Computed values

a-SiO$_{2}$ slab with a surface OH concentration of 4.1 per nm², reaction (O)2ZrCl2* + H2O → (O)2ZrCl(OH)* + HCl (co-reactant's ligand exchange; following O-H* + ZrCl4 → O-ZrCl3* + HCl and then O-H* + O-ZrCl3* → (O)2ZrCl2* + HCl; the grafted Zr is bonded to two O and one OH of the surface), 1.45 nm² cell by transition-state theory on HSE06-D3(BJ)//r2SCAN+rVV10 with a CCSD(T) cluster correction (remark: r2SCAN+rVV10 missed its lab check on barriers; one patch of a glass that a learned potential made; the products lie above the transition state) -> log10(k$_{f}$/s⁻¹) at 400 °C starting from the adsorbed pre-reaction complex 4.8
Si(100)-2×1 fully terminated by H–Si–Si–H dimers, reaction Si-H* + GaEt3 → Si-Et* + GaHEt2 (ligand's swap with surface hydrogen), 1.18 nm² cell by transition-state theory on r2SCAN+rVV10 (remark: not checked against measurements) -> log10(k$_{f}$/s⁻¹) at 100 °C starting from the adsorbed pre-reaction complex -3.3, log10(k$_{f}$/s⁻¹) at 200 °C starting from the adsorbed pre-reaction complex -0.2, log10(k$_{f}$/s⁻¹) at 300 °C starting from the adsorbed pre-reaction complex 1.9, log10(k$_{f}$/s⁻¹) at 400 °C starting from the adsorbed pre-reaction complex 3.3
β-Si3N4(0001) with 6.0 OH and 6.0 NH per nm², etch step (*N)2(*NH)Si(OH) + HF(g) + NH3(g) → (*N)2SiF(OH)···*NH2 + NH3(g) (HF adding across the Si-N back bond (to *NH), with NH3 as the proton's relay), 1.50 nm² cell by transition-state theory on HSE06-D3(BJ)//r2SCAN+rVV10 with a CCSD(T) cluster correction (remark: r2SCAN+rVV10 missed its lab check on barriers; a higher saddle may lie on the way; a lower path may exist; a proton is already shared or passed in the adsorbed state; the products lie above the transition state; the saddle covers only a later part of the step; the surface is metastable, as it has a lower form) -> log₁₀[k(25 °C)/s⁻¹] for reaction from the adsorbed complex -14.1, log₁₀[k(250 °C)/s⁻¹] for reaction from the adsorbed complex -2.4, log₁₀[k(600 °C)/s⁻¹] for reaction from the adsorbed complex 3.8
Ge(100)-(2×1):OH,H with one OH and one H per dimer and the OH groups aligned along one side of the row, reaction O-H* + ZnEt2 → O-ZnEt* + C2H6 (first ligand exchange), 1.28 nm² cell by transition-state theory on HSE06-D3(BJ)//r2SCAN+rVV10 (remark: r2SCAN+rVV10 missed its lab check on barriers) -> lg(k/s⁻¹), adsorbed state → TS, at 100 °C 2.9, lg(k/s⁻¹), adsorbed state → TS, at 200 °C 4.9, lg(k/s⁻¹), adsorbed state → TS, at 300 °C 6.1, lg(k/s⁻¹), adsorbed state → TS, at 400 °C 7.0
otherwise clean Si$_{0.5}$Ge$_{0.5}$(001)(2×1) of an unrelaxed epilayer lattice-locked to silicon, −2.0% biaxial strain, reaction BH2* → BH* + H* (decomposition of an adsorbed fragment; the group's H moves to a surface Si atom that is three or more bonds from its site, and its B atom bonds to a surface Si atom that is two bonds from its site) at the two atoms of one dimer (Si-BH2 and Si-H), 2.36 nm² cell by transition-state theory on RPBE//r2SCAN+rVV10 (remark: r2SCAN+rVV10 missed its lab check on barriers; a state with two lone dangling bonds may have a lower, spin-polarized form; one random arrangement of the alloy; the surface rearranged as it relaxed) -> lg(k/s⁻¹) at 400 °C -1.4
bare m-HfO$_{2}$($\bar{1}$11), reaction SiH3(NSi2H6) → SiH3* + NSi2H6* (dissociative adsorption), 1.31 nm² cell by transition-state theory on r2SCAN+rVV10 (remark: this method missed its lab check on barriers; a higher saddle may lie on the way) -> log10(k$_{f}$/s⁻¹) at 100 °C starting from the adsorbed pre-reaction complex 10.2, log10(k$_{f}$/s⁻¹) at 200 °C starting from the adsorbed pre-reaction complex 10.9, log10(k$_{f}$/s⁻¹) at 300 °C starting from the adsorbed pre-reaction complex 11.4, log10(k$_{f}$/s⁻¹) at 400 °C starting from the adsorbed pre-reaction complex 11.7